DFT results

We ran r2SCAN on Cs1 O3 V1 in Pbcm and found that its ρ is 3.97 g/cc, its E_hull (compound itself excluded from the hull) is -24 meV per atom and its cohesive energy (E_coh) is 5.33 eV atom⁻¹. We ran r²SCAN+rVV10 on BaRh2Sb2 in C2/c and found that its ρ is 7.92 g/cc, its E_hull (compound itself excluded from the hull) is -45 meV per atom, its cohesive energy (E_coh) is 4.70 eV atom⁻¹ and its Fermi-level density of states is 0.35 per eV per atom. When HgIr2S5 in C2/m is calculated with r2SCAN, the ρ is 7.48 g/cc, the E_hull (compound itself excluded from the hull) is 52 meV per atom and the cohesive energy (E_coh) is 4.08 eV atom⁻¹. When Ta3MoS8 in Pm is calculated with r²SCAN+rVV10, the ρ is 6.37 g/cc, the E_hull (compound itself excluded from the hull) is 44 meV per atom, the cohesive energy (E_coh) is 5.75 eV atom⁻¹ and the Fermi-level density of states is 0.19 per eV per atom. When Cu2 Pt5 Si1 in Pbam is calculated with r2SCAN, the ρ is 16.80 g/cc, the E_hull (compound itself excluded from the hull) is 34 meV per atom, the cohesive energy (E_coh) is 5.47 eV atom⁻¹ and the Fermi-level density of states is 0.56 per eV per atom. We ran r2SCAN on Cu2 Na1 Rb1 Te2 in P-3m1 and found that its ρ is 4.99 g/cc, its E_hull (compound itself excluded from the hull) is 26 meV per atom and its cohesive energy (E_coh) is 3.01 eV atom⁻¹. We ran r2SCAN on Al1 Cu1 S4 Sn1 in I-4 and found that its ρ is 3.68 g/cc, its E_hull (compound itself excluded from the hull) is 35 meV per atom and its cohesive energy (E_coh) is 3.96 eV atom⁻¹. Experimentally, Al1 Cu1 S4 Sn1 (α, cubic) has a density of 4.171 g/cm³ (calculated from X-ray cell). We ran r²SCAN+rVV10 on Ga4 Ge2 K1 Pt1 in P4/mmm and found that its ρ is 7.01 g/cc, its cohesive energy (E_coh) is 3.74 eV atom⁻¹ and its Fermi-level density of states is 0.266 per eV per atom. When Co1 La16 Te15 in Im-3m is calculated with r²SCAN+rVV10, the ρ is 6.50 g/cc, the E_hull (compound itself excluded from the hull) is 12 meV per atom, the cohesive energy (E_coh) is 5.16 eV atom⁻¹ and the Fermi-level density of states is 0.61 per eV per atom. We ran r2SCAN on ThSi in Pnma and found that its ρ is 8.86 g/cc, its E_hull (compound itself excluded from the hull) is -29 meV per atom, its cohesive energy (E_coh) is 6.02 eV atom⁻¹ and its Fermi-level density of states is 0.55 per eV per atom. Experimentally, it has a density of 8.92 g/cm³ (theoretical density). When N2 O3 Si3 in Ima2 is calculated with r2SCAN, the ρ is 2.75 g/cc, the E_hull (compound itself excluded from the hull) is 14 meV per atom and the cohesive energy (E_coh) is 6.28 eV atom⁻¹. When Hf2In2N in P63/mmc is calculated with r2SCAN, the ρ is 10.68 g/cc, the cohesive energy (E_coh) is 5.36 eV atom⁻¹ and the Fermi-level density of states is 0.378 per eV per atom.